Calculated properties

Crystal & Space group & System & Method & Remark & Result \\
\hline
amorphous indium gallium zinc oxide with an atomic ratio of In:Ga:Zn = 1:1:2 & - & O atom (bonded to 1 In and 2 Zn; 3.18 Å from the defect) at an O vacancy (charge +2; the missing O was bonded to 1 In and 2 Ga; nearest metals Ga at 1.8 Å, In at 2.4 Å, Ga at 2.7 Å, Ga at 3.2 Å and In at 3.6 Å) & DFT (r2SCAN) & such values missed their lab check; a learned potential made the glass & quadrupole coupling C_Q of ¹⁷O -3.87 MHz; field-gradient asymmetry η 0.56 \\
2-atom Sn cluster on TiN(111) capped by 1 ML F occupying the N sites of the following layer & - & lowest-energy structure found, unreacted with the surface & DFT (PBEsol) & the same calculation in r2SCAN+rVV10 missed its lab check; rests on an intact structure that is metastable against reacting with the surface; an idealized termination & binding energy per atom against isolated adatoms (positive if bound) 1.17 eV; energy to detach one atom as an isolated adatom 2.34 eV \\
the reaction PtF6* → PtF5* + F* on Si-terminated PtSi(011) (axes b < a < c) precovered with 5.7 Cl per nm² & - & 1.58 nm² cell & optB88-vdW//rev-vdW-DF2 & the same calculation in rev-vdW-DF2 missed its lab check on clean surfaces' barriers; the surface itself rearranges; the layer rearranges into a higher form than its reference, and a lower one may exist; an adsorbed state may be short-lived; no saddle, as the path falls straight to the products; further bonds break past the saddle & energy of the proposed path's top above the adsorbed reactant 0.00 eV \\
hexagonal boron nitride & - & interstitial aluminum atom & DD-RSH-CAM & this charge state isn't settled & distance from the Al atom to its nearest neighbour, N (charge -3) 1.84 Å \\
iridium (Ir) & Fm-3m, No. 225 & (111) cleavage through a layer of substitutional Ta on Ir sites, 3.91 Ta atoms/nm² (1 per 4 primitive surface cells), charge-neutral supercell, cleaved between atomic layers 2.22 Å apart & PBEsol on rescaled r2SCAN geometries & not checked against measurements & relaxed work of separation (both faces together) 5.52 J/m² \\
beta-Ga2O3 & C2/m & N on O's site next to interstitial H, on the O site with 3 Ga neighbours at a mean 1.91 Å, net spin 1 μB at charge +3 and 0 μB at charge +2, in a metastable form at charge +2 & HISS + one-dimensional multiphonon theory with HSE06 coupling & the pair isn't bound at some charges; other routes probably dominate; depends on where the coupling is taken; such values missed their lab check badly, and real capture can be far faster & direct multiphonon capture cross-section at 300 K (electron capture at charge +3) 2.5e-18 cm² \\
purple plague (AuAl2) & Fm-3m, No. 225 & unsupported 0.5-nm-thick nanosheet with (100) faces, made, 3 atomic layers, Al-terminated on both sides, T = 300 K, transport along [001] & PBEsol on rescaled r2SCAN geometries & not checked against measurements & ballistic conductance per width (Fermi level shifted by -0.2 eV) 5.63 G₀/nm; ballistic conductance per width (Fermi level shifted by -0.1 eV) 6.18 G₀/nm; ballistic conductance per width (Fermi level shifted by +0.1 eV) 7.17 G₀/nm; ballistic conductance per width (Fermi level shifted by +0.2 eV) 6.99 G₀/nm \\
gaseous Ga(MeCp)Me2 & - & name: dimethyl(methylcyclopentadienyl)gallium & binary-encounter-Bethe (BEB) theory on G0W0 levels//ωB97X-D3(BJ) & not checked against measurements & total electron-impact ionization cross section at 10 eV 0.736 Å²; total electron-impact ionization cross section at 12 eV 1.85 Å²; total electron-impact ionization cross section at 15 eV 4.51 Å²; total electron-impact ionization cross section at 20 eV 10.1 Å²; total electron-impact ionization cross section at 30 eV 18.0 Å²; total electron-impact ionization cross section at 50 eV 24.1 Å² \\
GaN(10-10) clean surface & - & reaction NH3(g) → NH2* + H* (dissociative adsorption; NH2 goes to the Ga atom and H to the N atom) at two top atoms that face each other across a trough (bare Ga and bare N), periodic surface cell, 1.32 nm² & transition-state theory on ωB97M-V//r2SCAN+rVV10 & r2SCAN+rVV10 missed its lab check on barriers & log10 of the rate constant of crossing the barrier in s⁻¹ (from the adsorbed state, 700 °C) 11.9; log10 of the rate constant of crossing the barrier in s⁻¹ (from the adsorbed state, 900 °C) 12.1; log10 of the rate constant of crossing the barrier in s⁻¹ (from the adsorbed state, 1100 °C) 12.3 \\
the reaction SiF2CH3* → CH3* + SiF2* on Pt(111) & - & - & rev-vdW-DF2 & - & C-Si distance in the transition state (breaking bond) 2.02 Å; magnitude of the transition state's imaginary frequency (rigid slab) 108 cm-1; net Bader charge on the adsorbate in the transition state 0.62 e; zero-point correction to the forward barrier -0.04 eV \\
the gas-phase dissociation Sc(OAc)3 → Sc(OAc)2 + OAc & - & - & PBE0-D3(BJ)//ωB97X-D3(BJ) & not checked against measurements & bond dissociation energy at 0 K 5.52 eV \\
wurtzite zinc oxide & - & interstitial sodium atom, direction-averaged, defect charge +1, carrier-phonon scattering not included & r2SCAN + T-matrix and Boltzmann transport & this method missed its lab check on dopants that give free carriers; the defect's scattering is probably a little low & threshold defect concentration (lowering the lattice thermal conductivity at 300 K by 10%) 2.1e+19 cm⁻³; threshold defect concentration (lowering the lattice thermal conductivity at 300 K by 50%) 2.9e+20 cm⁻³ \\
o-Hf0.5Zr0.5O2(100) on a-SiO2 & - & Si atom (bonded to 3 O at 1.63 to 1.64 Å and 1 Si at 2.33 Å; 1.3 Å from the defect's centre; 5.2 Å into the amorphous SiO2 from the interface) at an O vacancy (charge 0; 5.8 Å into the amorphous SiO2 from the interface) in a stack & HSE06 ΔSCF & atoms' shifts narrowly missed their lab check; one small model of the interface; the alloy is an ordered stand-in; the frozen core made Si's shifts 12% too large in test molecules & core-level Si 2p binding-energy shift (relative to the mean line inside the amorphous SiO2 without the defect) -0.79 eV \\
W & Im-3m & Zr migration by the vacancy mechanism, path: the lowest for long-range travel, on W's site, paired with a vacancy of W & DFT (PBEsol) & this method missed its lab check & migration volume (positive if pressure raises the barrier) 0.6 Å³; slope of the migration barrier with tensile biaxial strain in the (110) plane (minimum over orientations) -71 meV/%; slope of the migration barrier with tensile biaxial strain in the (110) plane (maximum over orientations) 55 meV/%; slope of the migration barrier with tensile strain under uniaxial stress along [100] (minimum over orientations) -10 meV/%; slope of the migration barrier with tensile strain under uniaxial stress along [100] (maximum over orientations) 4 meV/% \\
amorphous indium gallium zinc oxide with an atomic ratio of In:Ga:Zn = 3:1:2 & - & In atom (bonded to 6 O; to 5 O without the defect; 3.88 Å from the defect) at an O vacancy (charge 0; the missing O was bonded to 4 In; nearest metals In at 2.0 Å, In at 2.1 Å, In at 2.2 Å, In at 2.6 Å and Ga at 3.5 Å) & DFT (r2SCAN) & not checked against measurements; a learned potential made the glass; includes a lasting rearrangement of the glass; with the core hole its sign may differ & initial-state In 1s binding-energy shift (relative to its element's mean in the defect-free film) 0.17 eV; initial-state In 1s binding-energy shift (relative to the same atom without the defect) 0.18 eV \\
a Si dangling bond (backed by three C) with added SH near the interface of nitrided SiO2 on the polar faces of 4H-SiC & - & 0.7 Å into the 4H-SiC from interface 1, the Si face, (0001), of 4H-SiC against nitrided SiO2 & HISS & one site in one model; the site was built around H, so may be tight; a lower structure may be missing; its depth differs with its charge; not checked against measurements & binding energy (positive if bound) relative to a free SH radical (charge 0 before and after) 3.23 eV; binding energy (positive if bound) relative to a free SH radical (Fermi level at the VBM of 4H-SiC) 1.42 eV; binding energy (positive if bound) relative to a free SH radical (Fermi level at mid-gap of 4H-SiC) 3.23 eV; binding energy (positive if bound) relative to a free SH radical (Fermi level at the CBM of 4H-SiC) 2.87 eV \\
unsupported (-111) nanosheet comprising 6 cationic layers of m-Hf0.5Zr0.5O2 (P21/c) & - & Hf/Zr planar ordering, bare, 1 Be_Hf and 1 V_O per 44 Å² cell, dopants in the central layers & one-shot HSE06 on r2SCAN+rVV10 orbitals and geometries & not checked against measurements & solution energy (taking up wurtzite BeO and giving off monoclinic HfO2) 2.974 eV per Be \\
the reaction Al(C2H5)3* → Al(C2H5)2* + C2H5* on Al-terminated γ-TiAl(110) precovered with 2.9 CH3CH(CH3)O per nm² & - & 1.37 nm² cell & harmonic transition-state theory on optB88-vdW//rev-vdW-DF2 & the same calculation in rev-vdW-DF2 missed its lab check on clean surfaces' barriers; it may split as it lands; the saddle has no imaginary mode on a rigid slab; may be too fast, as any rise to the separated fragments isn't counted & log10 of the forward rate constant in s⁻¹ (200 °C) 9.3; log10 of the forward rate constant in s⁻¹ (300 °C) 9.7; log10 of the forward rate constant in s⁻¹ (400 °C) 9.9 \\
gallium antimonide (GaSb) & F-43m, No. 216 & interstitial hydrogen at the 30° Shockley partial with an gallium core, Burgers vector 1/6⟨112⟩, line along ⟨110⟩, glide plane (111), core structure: glide set, with its core atoms paired along the line, one defect per 17.3 Å of line & DFT (r2SCAN) & - & distance from H to its nearest atom (at the core, charge +1) 1.73 Å; Löwdin charge of H (at the core, charge +1) -0.12 e; distance of its best site from the core's centre (charge +1) 0.6 Å; excess Voronoi volume of its best site in the clean core (charge +1) -1.3 % \\
layered hexagonal (held flat) AlN with Zn on 16.7% of the cation sites and Hf on 16.7% of the cation sites & - & clamped to the wurtzite phase's (0001) plane at +2% biaxial strain, one quasi-random Al32Zn8Hf8N48 cell & r2SCAN+rVV10 & - & volume per cation site 20.92 Å³; c/a ratio 1.372; mean in-plane stress (positive if tensile) -14.0 GPa \\
the reaction H2O2* → OOH* + H* on Mo(110) precovered with 10.7 O per nm² & - & 1.12 nm² cell & harmonic transition-state theory on r2SCAN+rVV10//rev-vdW-DF2 & the same calculation in rev-vdW-DF2 missed its lab check on clean surfaces' barriers; an adsorbed state may be short-lived; the layer has a lower arrangement that the search missed; only an estimate, as no saddle converged & log10 of the forward rate constant in s⁻¹ (200 °C) 4.3; log10 of the forward rate constant in s⁻¹ (300 °C) 5.7; log10 of the forward rate constant in s⁻¹ (400 °C) 6.7 \\
amorphous Ga-Zn oxide (Ga:Zn = 5:1) & - & O atom (neighbours Ga at 1.82 Å (which has 4 O), Ga at 1.90 Å (3 O), Zn at 1.98 Å (4 O); 2.97 Å from the defect) at an O vacancy with one H 2.1 Å away (charge -1; as H on metal; the missing O was bonded to 3 Ga; the metals nearest to the vacant site are Ga at 1.5 Å, Ga at 1.6 Å, Ga at 2.1 Å, Ga at 3.2 Å and Zn at 3.3 Å) & HSE06 on r2SCAN geometries & such values missed their lab check; a learned potential made the glass; metals trap two of the electrons & quadrupole coupling C_Q of ¹⁷O 5.39 MHz; field-gradient asymmetry η 0.34 \\
4H-SiC & P63mc & B on C's site next to Cl on C's site, 4H polytype, charge -2, on the C site with 4 Si at 1.88 to 1.90 Å and the C site with 4 Si at 1.89 Å, atom: B with 4 Si at 1.86 to 1.92 Å, part of the defect & PBEsol ΔSCF on r2SCAN geometries & such values missed their lab check, which had only other elements & core-level B 1s binding-energy shift (relative to B on Si's site at charge -1) -3.55 eV \\
reaction AlH3(N(CH3)3)* → AlH3* + N(CH3)3* on Al/Ni-terminated NiAl(110) precovered with 3.0 (EtCp) per nm² & - & cell cross-section 1.64 nm^2 & harmonic transition-state theory on RPBE//rev-vdW-DF2 & the layer rearranges into a higher form than its reference, and a lower one may exist; any barrier to entering the layer is left out; only an estimate, as no saddle converged; may be too fast, as any rise to the separated fragments isn't counted & log10 of the reaction probability per collision from the gas (300 °C, if the layer doesn't block it) -14.7 \\